Computed values

Al₅PAs₃Sb (space group R3m)
functional: PET-OMat-S+D3(BJ) (machine-learned potential)
shear modulus (VRH average): 36.89 GPa
VRH Young's modulus: 94.05 GPa
elastic stiffness c11: 122.6 GPa
elastic stiffness c12: 43.47 GPa
elastic stiffness c13: 38.12 GPa
elastic stiffness c33: 141.9 GPa

Ta₂Nb₂V₂AsP₅ (space group Cm)
functional: SevenNet-0 (machine-learned potential)
shear modulus (VRH average): 61.11 GPa
VRH Young's modulus: 163.0 GPa
ω_max(Γ) of the simulation cell: 352.0 cm⁻¹
mixing energy relative to Ta₂Nb₄AsP₅ and Ta₂V₄AsP₅ in the Cm structure: 0.702 meV per atom
Voigt-Reuss-Hill Poisson ratio ν_VRH: 0.334
v_L (polycrystal): 5.582 km s⁻¹

SnGe₈Si₃ (space group Pmm2)
functional: PET-MAD-S 1.6 (machine-learned potential)
shear modulus (VRH average): 39.45 GPa
VRH Young's modulus: 98.85 GPa
Voigt-Reuss-Hill Poisson ratio ν_VRH: 0.253
hardness (Vickers, empirical estimate): 5.957 GPa
v_L (polycrystal): 5.035 km s⁻¹
transverse elastic wave velocity in the polycrystal: 2.896 km s⁻¹

intermetallic LaMgZn₂ (space group Amm2)
functional: MACE-MPA-0 (machine-learned potential)
remark: doubtful: it relaxed to a cell whose proportions differ from the given one's by over 8%
shear modulus (VRH average): 17.53 GPa
VRH Young's modulus: 46.01 GPa
Voigt-Reuss-Hill Poisson ratio ν_VRH: 0.312
v_L (polycrystal): 3.497 km s⁻¹
transverse elastic wave velocity in the polycrystal: 1.826 km s⁻¹
Debye temperature from elastic constants: 213.2 K

intermetallic TaNi₆Ga (space group P-6m2)
functional: PET-OMat-S (machine-learned potential)
shear modulus (VRH average): 74.15 GPa
VRH Young's modulus: 197.9 GPa
elastic stiffness c11: 311.3 GPa
elastic stiffness c12: 154.1 GPa
elastic stiffness c13: 129.0 GPa
elastic stiffness c33: 349.4 GPa

Y2Sc6C (space group Fm-3m)
functional: SevenNet-0 (machine-learned potential)
shear modulus (VRH average): 11.62 GPa
VRH Young's modulus: 32.50 GPa
elastic stiffness c11: 67.56 GPa
elastic stiffness c12: 46.55 GPa
elastic stiffness c44: 12.43 GPa
Voigt-Reuss-Hill Poisson ratio ν_VRH: 0.399

intermetallic V₇Re (space group I4/mmm)
functional: PET-OMat-S (machine-learned potential)
shear modulus (VRH average): 30.22 GPa
VRH Young's modulus: 86.15 GPa
elastic stiffness c11: 232.0 GPa
elastic stiffness c12: 199.9 GPa
elastic stiffness c13: 147.5 GPa
elastic stiffness c33: 282.5 GPa

Po3TeSe8 (space group P2/m)
functional: vdW-DF2
shear modulus (VRH average): 10.82 GPa
VRH Young's modulus: 28.13 GPa
ω_max(Γ) of the simulation cell: 176.4 cm⁻¹
mixing energy relative to TeSe₂ and PoSe₂ in the R-3m structure: 1.304 meV per atom
Voigt-Reuss-Hill Poisson ratio ν_VRH: 0.300

rubidium gold indium bromide (Rb₂AuInBr₄) (space group P2/m)
functional: MACE-MPA-0 (machine-learned potential)
shear modulus (VRH average): 3.54 GPa
VRH Young's modulus: 9.31 GPa
Voigt-Reuss-Hill Poisson ratio ν_VRH: 0.317
v_L (polycrystal): 1.827 km s⁻¹
transverse elastic wave velocity in the polycrystal: 0.946 km s⁻¹
Debye temperature from elastic constants: 90.59 K

BeZnSi2SbP3 (space group P1)
functional: PET-OMat-S (machine-learned potential)
shear modulus (VRH average): 51.36 GPa
VRH Young's modulus: 125.7 GPa
ω_max(Γ) of the simulation cell: 541.8 cm⁻¹
mixing energy relative to BeZnSi₂P₄ and BeZnSi₂Sb₄ in the I-4 structure: 45.87 meV per atom
Voigt-Reuss-Hill Poisson ratio ν_VRH: 0.224
v_L (polycrystal): 6.335 km s⁻¹

V6RuMo (space group Amm2)
functional: MACE-MPA-0 (machine-learned potential)
shear modulus (VRH average): 71.79 GPa
VRH Young's modulus: 195.3 GPa
Voigt-Reuss-Hill Poisson ratio ν_VRH: 0.361
v_L (polycrystal): 6.604 km s⁻¹
transverse elastic wave velocity in the polycrystal: 3.083 km s⁻¹
Debye temperature from elastic constants: 430.7 K

Ca2AuMg (space group P4/mmm)
functional: PET-OMAD-S (machine-learned potential)
shear modulus (VRH average): 19.08 GPa
VRH Young's modulus: 48.99 GPa
elastic stiffness c11: 64.33 GPa
elastic stiffness c12: 15.17 GPa
elastic stiffness c13: 31.47 GPa
elastic stiffness c33: 55.74 GPa

Cs₂CaClI₃ (space group Immm)
functional: MACE-MPA-0 (machine-learned potential)
shear modulus (VRH average): 7.67 GPa
VRH Young's modulus: 19.44 GPa
Voigt-Reuss-Hill Poisson ratio ν_VRH: 0.268
v_L (polycrystal): 2.596 km s⁻¹
transverse elastic wave velocity in the polycrystal: 1.461 km s⁻¹
Debye temperature from elastic constants: 133.4 K

Ca2Pt2Ga (space group Immm)
functional: PET-MAD-S 1.6 (machine-learned potential)
shear modulus (VRH average): 41.78 GPa
VRH Young's modulus: 106.9 GPa
Voigt-Reuss-Hill Poisson ratio ν_VRH: 0.279
v_L (polycrystal): 4.013 km s⁻¹
transverse elastic wave velocity in the polycrystal: 2.221 km s⁻¹
Debye temperature from elastic constants: 266.3 K

ZrTi3S8 (space group R-3m)
functional: DFT (PBEsol)
shear modulus (VRH average): 31.08 GPa
VRH Young's modulus: 77.17 GPa
ω_max(Γ) of the simulation cell: 371.9 cm⁻¹
Voigt-Reuss-Hill Poisson ratio ν_VRH: 0.241
v_L (polycrystal): 5.124 km s⁻¹
transverse elastic wave velocity in the polycrystal: 2.992 km s⁻¹

strontium antimonide (SrSb₃) (space group C2/m)
functional: MACE-MPA-0 (machine-learned potential)
shear modulus (VRH average): 11.48 GPa
VRH Young's modulus: 30.78 GPa
Voigt-Reuss-Hill Poisson ratio ν_VRH: 0.341
v_L (polycrystal): 2.963 km s⁻¹
transverse elastic wave velocity in the polycrystal: 1.457 km s⁻¹
Debye temperature from elastic constants: 149.2 K

lithium cadmium indium selenide (LiCdInSe₃) (space group Cm)
functional: MACE-MPA-0 (machine-learned potential)
shear modulus (VRH average): 14.01 GPa
VRH Young's modulus: 36.68 GPa
Voigt-Reuss-Hill Poisson ratio ν_VRH: 0.309
v_L (polycrystal): 3.294 km s⁻¹
transverse elastic wave velocity in the polycrystal: 1.733 km s⁻¹
Debye temperature from elastic constants: 190.1 K

calcium hafnium sulfide (Ca₆HfS₈) (space group Fm-3m)
functional: MACE-MPA-0 (machine-learned potential)
shear modulus (VRH average): 32.96 GPa
VRH Young's modulus: 81.26 GPa
elastic stiffness c11: 105.2 GPa
elastic stiffness c12: 23.42 GPa
elastic stiffness c44: 28.52 GPa
Voigt-Reuss-Hill Poisson ratio ν_VRH: 0.233

Ba2GaTaO6 (space group Fm-3m)
functional: r2SCAN meta-GGA
shear modulus (VRH average): 94.06 GPa
VRH Young's modulus: 238.9 GPa
elastic stiffness c11: 259.9 GPa
elastic stiffness c12: 129.6 GPa
elastic stiffness c44: 120.3 GPa

Ag₂ZnSiSe₄ (space group Pc)
functional: DFT (PBEsol)
shear modulus (VRH average): 18.49 GPa
VRH Young's modulus: 50.30 GPa
ω_max(Γ) of the simulation cell: 404.2 cm⁻¹
Voigt-Reuss-Hill Poisson ratio ν_VRH: 0.360
v_L (polycrystal): 3.916 km s⁻¹
transverse elastic wave velocity in the polycrystal: 1.830 km s⁻¹

HfMoSe₃Te (space group P3m1)
functional: rVV10
shear modulus (VRH average): 20.13 GPa
VRH Young's modulus: 52.12 GPa
elastic stiffness c11: 120.0 GPa
elastic stiffness c12: 43.48 GPa
elastic stiffness c13: 12.74 GPa
elastic stiffness c33: 50.07 GPa

intermetallic Ru₃CuAl₄ (space group Pmmm)
functional: MACE-MPA-0 (machine-learned potential)
shear modulus (VRH average): 103.5 GPa
VRH Young's modulus: 260.7 GPa
Voigt-Reuss-Hill Poisson ratio ν_VRH: 0.259
v_L (polycrystal): 6.600 km s⁻¹
transverse elastic wave velocity in the polycrystal: 3.763 km s⁻¹
Debye temperature from elastic constants: 523.2 K

CaIrCuZn (space group R3m)
functional: MACE-MPA-0 (machine-learned potential)
shear modulus (VRH average): 30.43 GPa
VRH Young's modulus: 78.67 GPa
elastic stiffness c11: 149.3 GPa
elastic stiffness c12: 67.65 GPa
elastic stiffness c13: 12.99 GPa
elastic stiffness c33: 107.8 GPa

TaTi2Mo5 (space group I4/mmm)
functional: PET-OMAD-S (machine-learned potential)
shear modulus (VRH average): 46.02 GPa
VRH Young's modulus: 128.0 GPa
elastic stiffness c11: 255.3 GPa
elastic stiffness c12: 185.2 GPa
elastic stiffness c13: 146.0 GPa
elastic stiffness c33: 284.0 GPa